Formula, Symmetry, System, Method, Remark, Lattice thermal conductivity at 200 K [W/(m K)], Lattice thermal conductivity at 400 K [W/(m K)], Lattice thermal conductivity at 600 K [W/(m K)]
Ge, -, "substitutional W impurity (W_{Ge}), defect conc. 1E20/cm³, zero charge, 2 unpaired e⁻", r2SCAN + T-matrix and Boltzmann transport, this method missed its lab check; leaves out scattering by the defect's spin or reorientation, 50.6, 28.7, 20.2
C, Fd-3m, "interstitial Ni, neutral, 1e20 defects/cm³", r2SCAN + T-matrix and Boltzmann transport, this method missed its lab check, 413, 337, 324
4H-SiC, -, "Y-on-C substitution (Y_{C}), 4H structure, Y displaced from the quasi-cubic C site on relaxation, defect charge +2, 1 unpaired spin, no electron-phonon scattering, defect density 1e20 cm^-3, orientationally averaged", PBEsol (partly with r2SCAN force constants) + T-matrix and Boltzmann transport, "the same calculation in r2SCAN missed its lab check on dopants that give free carriers; the defect's scattering is probably a little low; leaves out scattering by the defect's spin or reorientation; from a small supercell, whose images affect the defect strongly", 150, 80.2, 60.5
c-BP, -, "Ta-on-B substitution (Ta_{B}), 1×10²⁰ cm⁻³ defects in the +2 charge state, Ta displaced from the lattice site on relaxation, without phonon–carrier scattering", r2SCAN + T-matrix and Boltzmann transport, this method missed its lab check on dopants that give free carriers, 133, 81.1, 63.5
Al1 N1, -, "Sb-on-Al substitution (Sb_{Al}), charge state +2, free-carrier scattering neglected, defect concentration 1 × 10²⁰ cm⁻³, directionally averaged", r2SCAN + T-matrix and Boltzmann transport, this method missed its lab check on dopants that give free carriers; the defect's scattering is probably a little low, 173, 103, 74.8
rutile GeO2, P42/mnm, "Sn-on-Ge substitution (Sn_{Ge}), charge state 0, defect concentration 1×10²⁰ cm⁻³, orientational average", HSE06 (partly with r2SCAN force constants) + T-matrix and Boltzmann transport, the same calculation in r2SCAN missed its lab check, 75.4, 32.9, 21.3
wurtzite BeO, -, "Mg-on-Be substitution (Mg_{Be}), charge state -2, free-carrier scattering neglected, defect concentration 1 × 10²⁰ cm⁻³, directionally averaged", r2SCAN + T-matrix and Boltzmann transport, this method missed its lab check on dopants that give free carriers; the defect's scattering is probably a little low, 95.7, 79.8, 65.2
beta-Ga2O3, C2/m, "Sc-on-Ga substitution (Sc_{Ga}), oct. Ga site, uncharged, defect conc. 1E20/cm³, direction-averaged", PBEsol (partly with r2SCAN force constants) + T-matrix and Boltzmann transport, the same calculation in r2SCAN missed its lab check, 27.3, 11.9, 7.72
In1 N1, -, "As-on-In substitution (As_{In}), charge state +2, free-carrier scattering neglected, defect concentration 1 × 10²⁰ cm⁻³, directionally averaged", r2SCAN + T-matrix and Boltzmann transport, this method missed its lab check on dopants that give free carriers; the defect's scattering is probably a little low, 93.7, 48.1, 32.9
zinc-blende GaP, F-43m, "Ge on Ga's site, charge +1, no free-carrier scattering, 1e20 defects/cm³", PBEsol (partly with r2SCAN force constants) + T-matrix and Boltzmann transport, the same calculation in r2SCAN missed its lab check on dopants that give free carriers; the defect's scattering is probably a little low, 145, 61.3, 36.3
cubic BN, -, "Si in an interstitial position (Si_{i}), neutral defects at 1e20 cm⁻³", r2SCAN + T-matrix and Boltzmann transport, this method missed its lab check, 339, 212, 189
rhombohedral Ga1 In1 O4 Zn1, R3m, "Er-on-Ga substitution (Er_{Ga}), ordered structure, neutral defects, concentration 1 × 10²⁰ cm⁻³, directionally averaged", HSE06 (partly with r2SCAN force constants) + T-matrix and Boltzmann transport, "the same calculation in r2SCAN missed its lab check; the real, disordered material conducts heat much less well", 33.3, 15.1, 9.91
alpha-Al2O3, -, "Na-on-Al substitution (Na_{Al}), charge state -2, free-carrier scattering neglected, defect concentration 1 × 10²⁰ cm⁻³, directionally averaged", r2SCAN + T-matrix and Boltzmann transport, this method missed its lab check on dopants that give free carriers; the defect's scattering is probably a little low, 60.8, 24.2, 15.9
As1 Ga1, -, "Au-on-Ga substitution (Au_{Ga}), N_defect = 1e20 cm^-3, charge state -2, free-carrier scattering omitted", r2SCAN + T-matrix and Boltzmann transport, this method missed its lab check on dopants that give free carriers; the defect's scattering is probably a little low, 28.8, 17.1, 12.2
Al1 As1, -, "P-on-Al substitution (P_{Al}), neutral defects at 1e20 cm⁻³", r2SCAN + T-matrix and Boltzmann transport, this method missed its lab check, 33.7, 22.1, 16.6
Mg1 O1, -, "Ba-on-Mg substitution (Ba_{Mg}), neutral defects at 1e20 cm⁻³", PBEsol (partly with r2SCAN force constants) + T-matrix and Boltzmann transport, the same calculation in r2SCAN missed its lab check, 45.8, 27.0, 18.7
bixbyite In2O3, -, "P-on-O substitution (P_{O}), 1E20 defects/cm3 of charge +5, P shifted off its lattice site (interstitial-like, adjacent vacancy), phonon scattering by carriers not included", r2SCAN + T-matrix and Boltzmann transport, "this method missed its lab check on dopants that give free carriers; the defect's scattering is probably a little low; may not be converged in the phonon mesh; rough, as an atom is too loosely held to be harmonic", 6.70, 4.76, 3.85
monoclinic HfO2, -, "oxygen monovacancy (V_O), four-coordinate oxygen site, q = +2, without phonon-carrier scattering, defect density 1 × 10²⁰ cm⁻³, orientational average", r2SCAN + T-matrix and Boltzmann transport, this method missed its lab check on dopants that give free carriers; the defect's scattering is probably a little low; the host's anharmonic force constants fit less well than usual; a lower structure may have been missed; this charge state may not be the stable one, 15.1, 8.06, 5.69
beta-Si3N4, P63/m, "Sb on Si's site, charge -1, Sb relaxed off the site, like an interstitial beside a vacancy, no free-carrier scattering, 1e20 defects/cm³, averaged over directions", HSE06 (partly with r2SCAN force constants) + T-matrix and Boltzmann transport, the same calculation in r2SCAN missed its lab check on dopants that give free carriers; the defect's scattering is probably a little low; this method makes the pure crystal's conductivity far too high, 84.2, 53.1, 40.4
Si, -, "substitutional O impurity (O_{Si}), 1×10²⁰ defects per cm³, -1 charge state, spin 1/2, O relaxed to an interstitial-like position next to its vacated site, excluding scattering by free carriers", PBEsol (partly with r2SCAN force constants) + T-matrix and Boltzmann transport, "the same calculation in r2SCAN missed its lab check on dopants that give free carriers; leaves out scattering by the defect's spin or reorientation; from a small supercell, whose images affect the defect strongly; rough, as an atom is too loosely held to be harmonic; sensitive to a small gap between the defect's levels", 63.0, 37.0, 27.2
In1 P1, -, "phosphorus monovacancy (V_P), N_defect = 1e20 cm^-3, charge state +1, free-carrier scattering omitted", r2SCAN + T-matrix and Boltzmann transport, this method missed its lab check on dopants that give free carriers; the defect's scattering is probably a little low; a lower structure may have been missed; this charge state may not be the stable one, 18.2, 11.5, 8.58